Simulation summary

When the initial uptake of tetrakis(dimethylamido)hafnium after the inhibitor trimethoxy(propyl)silane (100 Pa; a layer with a one-molecule gap in each cell wherever it stays) on TiN(111) having a complete layer of O at the next N positions with H on one O in three, as against amorphous HfO₂ with 6.7 OH/nm² (10 Pa precursor partial pressure) is calculated with transition-state theory on r2SCAN+rVV10 (no better than guessing on published processes) (remark: this method missed its lab check on sticking probabilities; first steps on ideal surfaces, not a film's selectivity; one patch of a glass that a learned potential made; the limits are for a further step that takes 1 s or no time; this approach missed its lab check on selectivity; uptake on oxidised TiN may be too high), the lower limit of log10 of the uptake rate on oxidised TiN over that on HfO₂ at 150 °C is 4.1 and the upper limit of lg(R_TiN,ox/R_HfO₂) at T = 150 °C is 11.6.